First-principles data

Ru$_{2}$YSi$_{2}$ in Fmmm was studied in PBEsol+DMFT, where its highest long-lived on-site d-electron moment in the paramagnetic (PM) phase equals 0.064 Bohr magnetons, its largest instantaneous d-shell magnetic moment equals 1.422 Bohr magnetons and its mass enhancement m*/m equals 1.074.